DFT results

Si(110), with one F on each top Si atom, etch step Cl2(g) → Cl (on a further Si and its neighbour Si) + Cl (on the site's own Si), with the surface's Si-Si parted (the first reaction of Cl2 near the Si-Si chain bond of (*Si)(*SiF)2SiF), 1.25 nm² cell / r2SCAN+rVV10 (remark: its k-points omit Γ, so the gap may be too wide) / energy of the highest occupied state of the initial slab, referenced to vacuum: -7.02 eV / E_LUMO − E_vac of the slab before reaction: -5.02 eV
α-cristobalite SiO2(101) with a single-silanol surface concentration of 4.9 × 10¹⁴ cm⁻², reaction O-Al(iBu)2* + H2O → O-Al(iBu)(OH)* + isobutane (co-reactant's ligand exchange; following O-H* + Al(iBu)3 → O-Al(iBu)2* + isobutane; the grafted Al is bonded to one O and one OH of the surface), computational cell spanning 1.63 nm^2 / r2SCAN+rVV10 / E_HOMO (slab, vs. vacuum, after reaction, any gas product removed): -7.03 eV / lowest unoccupied eigenvalue of the final-state slab (E_vac = 0, any gas-phase product removed): -1.51 eV / outward dipole of the supercell after the reaction and removal of any gaseous by-product, minus that of the pre-reaction surface: 0.21 e Å